Calculated properties

PBEsol run on hydroxylated α-Al2O3(0001) surface with 15.3 bridging OH groups per nm², band of the umbrella of CH3 bonded to Al (2 modes per cell) at the reacting site after the step O-SiMe3* + AlMe3 → O-AlMe2* + SiMe4 (earlier: SiMe3(NMe2) binds at O-H and loses NMe2 as HNMe2), 1.4 nm² cell (remark: not checked against measurements; the product may have lower forms) finished: infrared intensity (per cell, field normal to the surface) = 38 km/mol
RPBE on r2SCAN geometries run on titanium disilicide (Cmcm), vacancy-mediated migration of Ta, on Ti's site, paired with a vacancy of Ti, axes a < c < b (remark: not checked against measurements; an upper bound; activation energies built on it missed their lab check) finished: migration barrier (along [100]) = 5.11 eV, upper bound on the migration barrier (within the (010) plane) = 5.46 eV, upper bound on the migration barrier (in all three dimensions) = 6.80 eV, top of the highest hop in which the guest moves (above the lowest guest-vacancy pair) = 4.17 eV
RPBE//r2SCAN+rVV10 run on GaN(000-1) with adsorbed H, reaction GaH(g) → GaH* (adsorption of a growth species), H on three top atoms in four, 1.05 nm² cell (remark: not checked against measurements) finished: adsorption energy (negative if bound) = -0.80 eV
RPBE on r2SCAN geometries run on single interstitial Pt atom in a-TiB2, relaxed from the largest voids, mean over sites (remark: the same calculation in r2SCAN missed its lab check; a learned potential made the glass; the glass settled further at some sites; single hops understate the barrier to diffusion) finished: barrier of the easiest single hop = 1.95 eV
HSE06 run on Si vacancy near the nitrided SiO2/4H-SiC interfaces on both polar faces, 3.2 Å into the 4H-SiC from interface 1, the Si face, (0001), of 4H-SiC against nitrided SiO2 (remark: one site in one model; the defect moves or rebonds away from this site; a broken-symmetry spin state; this method missed its lab check) finished: transition level above valence band of 4H-SiC (0/-2) = 2.16 eV
r2SCAN molecular dynamics run on gallium(III) phosphide (F-43m), P primary knock-on atom (PKA), bonded to 4 Ga, 144-atom cell at 0 K, kicked along [1 0.08 0.09], 55° from pointing at a bonded neighbour, on a line that passes 1.4 Å from the Ga atom 4.3 Å ahead (remark: not checked against measurements; from the kinematics of one head-on collision with a free atom) finished: minimum H ion energy to give the threshold recoil (for any lasting damage) = 123 eV, minimum He ion energy to give the threshold recoil (for any lasting damage) = 37.0 eV, minimum B ion energy to give the threshold recoil (for any lasting damage) = 19.6 eV, minimum F ion energy to give the threshold recoil (for any lasting damage) = 15.9 eV, minimum Ar ion energy to give the threshold recoil (for any lasting damage) = 15.2 eV, minimum As ion energy to give the threshold recoil (for any lasting damage) = 18.1 eV
HSE06 run on wurtzite aluminum nitride, Zr–vacancy defect pair (Zr(Al)–V(N)), charge +1, spin 1/2, about Cs symmetry, nucleus: Al with 4 N at 1.89 to 1.90 Å, 3.19 Å from the atom with the most spin (remark: the isotropic part lacks core polarization) finished: isotropic ²⁷Al hyperfine coupling a = 10.1 MHz, axial ²⁷Al hyperfine coupling b (A∥ = a + 2b) = 0.89 MHz
r2SCAN+rVV10 run on one Pb atom on a free-standing octahedral (1T) TiS2 monolayer missing one S atom from its upper face (remark: this method missed its lab check) finished: binding energy (at its deepest site, against the free atom, positive if bound) = 3.15 eV, energy relative to the free atom (at the transition state for passing through) = 0.67 eV, energy relative to bulk Pb (at its deepest site) = -0.05 eV, energy relative to bulk Pb (at the transition state for passing through) = 3.77 eV, energy relative to an adatom on the pristine sheet (at its deepest site) = 0.13 eV, energy relative to an adatom on the pristine sheet (at the transition state for passing through) = 3.96 eV